According to r²SCAN on HSE06 geometries, a substitutional Cl dopant in c-Si (charge +2, spin 1/2, about C2v symmetry, nucleus: Si with 3 Si at 2.31 to 2.32 Å, with the most spin, mean of 2 alike) (remark: the isotropic part lacks core polarization) has an isotropic hyperfine constant a(²⁹Si) of -81.9 MHz and an anisotropic ²⁹Si hyperfine constant b (A∥ = a + 2b) of -30.2 MHz.